First-principles data

inverse spinel Al2NiO4(211) surface (Imma)
functional: r²SCAN+U
surface formation energy: 1.71 J/m^2

Bi2Sb2S3(0001) surface (R-3m)
functional: r²SCAN+rVV10
surface formation energy: 0.18 J/m^2

Ca-Ag-Cd compound CaAg2Cd9 (I41/amd), (312) slab
functional: DFT (r2SCAN)
surface formation energy: 0.75 J/m^2

Ti-Mn-Fe compound TiMnFe4 (P-3m1), (11-20) slab
functional: DFT (r2SCAN)
surface formation energy: 2.29 J/m^2

ZnSc2O4 (Fd-3m), (100) surface
functional: DFT (r2SCAN)
remark: may be polar
surface formation energy: 1.73 J/m^2

Hg3Se2F2(110) surface (I213)
functional: r²SCAN+rVV10
surface formation energy: 0.40 J/m^2

half-Heusler BiCuMg(111) surface
functional: DFT (r2SCAN)
surface formation energy: 0.89 J/m^2

Ca2Zn3Pb6 (Cmcm), (110) surface
functional: DFT (r2SCAN)
surface formation energy: 0.51 J/m^2

mercury bismuth antimonide HgBiSb (C2/m), (001) slab
functional: r²SCAN+rVV10
surface formation energy: 0.34 J/m^2

ordered Ga0.75Al0.25P(102) surface (I-42m)
functional: DFT (r2SCAN)
surface formation energy: 0.95 J/m^2

yttrium phosphide YP5 (P21/m), (110) slab
functional: DFT (r2SCAN)
surface formation energy: 0.78 J/m^2

YAlSe3 (Ama2), (010) surface
functional: r²SCAN+rVV10
surface formation energy: 0.08 J/m^2

Ta-Nb-Re compound Ta2NbRe (Fm-3m), (110) slab
functional: DFT (r2SCAN)
surface formation energy: 2.80 J/m^2

titanium zinc oxide Ti4Zn2O (Fd-3m), (311) slab
functional: DFT (r2SCAN)
surface formation energy: 1.98 J/m^2

dmitryivanovite (Al2CaO4), (010) slab
functional: DFT (r2SCAN)
surface formation energy: 1.54 J/m^2

ScHf5N6 (C2/m), (10-1) surface
functional: DFT (r2SCAN)
surface formation energy: 1.67 J/m^2

AgSb2F12(016) surface (P-1)
functional: r²SCAN+rVV10
surface formation energy: 0.20 J/m^2

hexagonal InSc3(10-10) surface
functional: DFT (r2SCAN)
surface formation energy: 1.27 J/m^2

lanthanum cobalt hydride LaCo2H6 (Cmmm), (001) slab
functional: DFT (r2SCAN)
surface formation energy: 1.41 J/m^2

SrH4P2O6(10-1) surface (P-1)
functional: r²SCAN+rVV10
surface formation energy: 0.37 J/m^2

Mn5B3 (I4/mcm), (112) surface
functional: DFT (r2SCAN)
surface formation energy: 2.76 J/m^2

Mn6Si2B(11-20) surface (P-62m)
functional: DFT (r2SCAN)
surface formation energy: 1.94 J/m^2

P4O7Se(010) surface (P21/c)
functional: r²SCAN+rVV10
surface formation energy: 0.11 J/m^2

zirconium cobalt silicide Zr4Co4Si7 (I4/mmm), (110) slab, spin polarization neglected
functional: DFT (r2SCAN)
surface formation energy: 2.32 J/m^2

Sc3Co8Sn (R3m), (10-11) surface
functional: DFT (r2SCAN)
surface formation energy: 1.95 J/m^2

Pb3GeO5 (P21), (100) surface
functional: DFT (r2SCAN)
surface formation energy: 0.41 J/m^2

Nb-Ni compound NbNi (Cmcm), (100) slab, spin polarization neglected
functional: DFT (r2SCAN)
surface formation energy: 2.44 J/m^2

Ti7Ni3 (P63mc), (11-22) surface, no spin
functional: DFT (r2SCAN)
surface formation energy: 2.13 J/m^2

orthorhombic MgSiN2 (Pna21), (010) surface
functional: r²SCAN+rVV10
surface formation energy: 2.35 J/m^2

Fe-Co compound Fe8Co (I4/mmm), (321) slab
functional: DFT (r2SCAN)
surface formation energy: 2.73 J/m^2

barium strontium gold nitride BaSrAuN (R3m), (11-20) slab
functional: DFT (r2SCAN)
surface formation energy: 0.61 J/m^2

Zr-Mn-Cu compound Zr4MnCu (I422), (310) slab
functional: DFT (r2SCAN)
surface formation energy: 1.68 J/m^2